DFT results

| compound | functional | remark | single-path rate of terrace migration by hopping at 25 °C [s⁻¹] | single-path rate of terrace migration by hopping at 100 °C [s⁻¹] | single-path rate of terrace migration by hopping at 250 °C [s⁻¹] | single-path rate of terrace migration by hopping at 400 °C [s⁻¹] |
|---|---|---|---|---|---|---|
| single Rh adatom at an Ge-substituted B-type step of Rh(111), with every second edge atom replaced by Ge | transition-state theory on r2SCAN+rVV10 with PBEsol's prefactor | this method missed its lab check on barriers; the adatom is metastable, as it's lower once it enters or rearranges the surface; the slab's magnetism may be an artefact; the added element's arrangement is assumed | 1.2e+09 | 5.4e+09 | 3e+10 | 7.7e+10 |